| Crystal | Symmetry | Case | Theory | Theoretical bandgap energy [eV] | lab value |
|---|---|---|---|---|---|
| RbCdScTe3 | R3m | - | r²SCAN | 1.26 | - |
| CsTeO3 | Fm-3m, cubic | - | HSE | 0.45 | - |
| Pt2H | P-6m2, hexagonal | - | r2SCAN+rVV10 | 0.00 | - |
| Ti3Os | Pm-3n, cubic | - | r²SCAN | 0.00 | - |
| BaHgTeS | Cmc21 | - | G0W0 with spin-orbit coupling | 1.57 | - |
| InSn2Cl5 | I4/mcm | - | HSE | 3.49 | - |
| LiUO2(BO3) | P-1, triclinic | - | r2SCAN+rVV10 | 2.30 | - |
| Sr2CaSi3P6 | I-42d, tetragonal | - | r2SCAN+rVV10 | 1.49 | - |
| LiHf2N3 | Cmcm, orthorhombic | - | HSE | 1.56 | - |
| SiClF2 | P-1, triclinic | - | r²SCAN | 2.23 | - |
| NaPaKr2Cl6 | P312, trigonal | - | DD-r2SCANH with spin-orbit coupling | 6.91 | - |
| alpha-GeTe | R3m | - | HSE | 0.72 | optical gap = 0.8 eV (crystalline, approximate absorption edge, probably Burstein-shifted above the true gap) |
| Sc2Os3Al | P6_3/mmc, hexagonal | - | r²SCAN | 0.00 | - |
| BaMgAsH | P3m1, trigonal | - | r²SCAN | 2.22 | - |
| ScI2F | Immm, orthorhombic | - | HSE | 2.50 | - |
| Ga4Al2O9 | P-3c1, trigonal | - | an optimally tuned hybrid with spin-orbit coupling | 6.46 | - |
| CuIn3S5 | C222, orthorhombic | - | HSE06+D3 | 1.49 | - |
| HfOBr2 | Immm, orthorhombic | - | r²SCAN | 2.59 | - |
| Cs2PaCl6 | Fm-3m | - | HSE | 3.41 | - |
| GaAlSb2 | P3m1 | start: HSE06 | GW (G0W0 from HSE06) | 1.12 | - |
| MgOsB4 | Pbam, orthorhombic | - | r²SCAN | 0.00 | - |
| Bi4Au2O9 | P-42_1c, tetragonal | - | HSE | 2.10 | - |
| Ba3Mg4Cd2As6 | P31m | - | r²SCAN | 1.36 | - |
| KMgH3 | Pm-3m, cubic | - | HSE | 3.61 | - |
| Cs2AgPBr6 | Fm-3m, cubic | - | HSE | 1.03 | - |
| Ca2Cu3ZnSi4 | P-4m2, tetragonal | - | GGA-PBEsol | 0.00 | - |
| ScTi2N3 | I4/mmm, tetragonal | - | r²SCAN | 0.00 | - |
| NaAlSiO4 | P1 | - | r2SCAN+rVV10 | 5.07 | - |
| TiNb2B4 | Immm | - | r²SCAN | 0.00 | - |
| PbPdF8 | P-1, triclinic | - | HSE | 3.83 | - |
| Na2CaTa2O7 | I4/mmm, tetragonal | - | HSE | 3.62 | - |
| MgAl2SnAs4 | I-4, tetragonal | - | HSE | 1.47 | - |